Calculated properties

Ba2Sr3As4 in P21/c, self-trapped electron; r²SCAN+rVV10; energy gain of the trapped state over the delocalized state: 0.33 eV; Ec − Et: 0.83 eV; strain energy of the distorted lattice: 0.50 eV; hopping activation energy Ea: 0.22 eV
zinc-blende Si0.5Ge0.5, defect pair of an arsenic substitutional on silicon and a vacant silicon site (AsSi–VSi), alloy with ordered site occupancy; HSE06 (remark: As_Si–v_Si(-3) can rearrange into a lower defect); pair binding energy (positive means attraction) for Fermi energy at the conduction band edge: 1.15 eV
cubic AgF in #221, (100) face, terminated by half a plane of F over Ag; r2SCAN; mean in-plane tensile surface stress: -0.1 N/m
wurtzite-stannite Cu2ZnGeS4 in Pmn21, (120) surface, ending in CuS over ZnS and CuS, from the bulk band edges; r2SCAN; electron affinity (EA): 3.99 eV
orthorhombic Sn2Al2Ca2O9 in #60, chromium substitutional on tin (CrSn); r²SCAN with HSE06 band edges; (2+/+) double donor level above the valence band: 0.99 eV; (2+/+) double donor level below the conduction band: 3.84 eV; (+/0) donor level above the valence band: 1.79 eV; (+/0) donor level below the conduction band: 3.04 eV; (0/−) acceptor level above the valence band: 2.92 eV; (0/−) acceptor level below the conduction band: 1.91 eV
argutite (GeO2), defect pair of an aluminum substitutional on germanium and a nitrogen substitutional on oxygen (AlGe–NO); r2SCAN; minimum energy found with respect to the nearest pair for charge -2 and defect–defect distance 3.35 Å: -0.69 eV; minimum energy found with respect to the nearest pair for charge -2 and defect–defect distance 3.45 Å: -0.68 eV; minimum energy found with respect to the nearest pair for charge -2 and defect–defect distance 3.93 Å: -0.74 eV; minimum energy found with respect to the nearest pair for charge -2 and defect–defect distance 4.33 Å: -0.64 eV; minimum energy found with respect to the nearest pair for charge -2 and defect–defect distance 4.41 Å: -0.74 eV
Y2S3 in Pnma, (100) surface, ending in S over Y and S, from the bulk band edges; r2SCAN; electron affinity (EA): 4.74 eV
monoclinic Ge2SiS4 in #14, hydrogen in an interstitial position (H_{i}); HSE06; (+/−) transition level above the valence band: 1.58 eV; (+/−) transition level below the conduction band: 1.46 eV
rhombohedral ordered Mg0.5Zn0.5Te0.5Se0.5 in #160, fluorine substitutional on tellurium (FTe), at the chemical potential limit most favorable to the defect; r²SCAN+rVV10 with HSE06 band edges; energy of defect formation with the Fermi level at the gap centre: 2.55 eV
tetragonal ordered Mg0.5Cd0.5GeAs2 in #82, neutral vacant arsenic site (VAs), As-rich; r²SCAN+rVV10; ΔEf: 2.21 eV
ScxNp1−xN (x = 0.733) in #225, random substitutional alloy; r2SCAN; mixing energy: 54.4 meV atom⁻¹; interaction parameter Ω: 0.556 eV per shared site; total spin moment per atom: 0.44 μ_B/atom; density: 7.36 g/cm^3; (V − V_Vegard)/V_Vegard: 0.6 %
monoclinic ordered Ge0.3125Si0.6875 in #8, (100) face, terminated by GeSi3 over GeSi3, GeSi3, GeSi3 and GeSi3, from the bulk band edges; r2SCAN; electron affinity (EA): 4.17 eV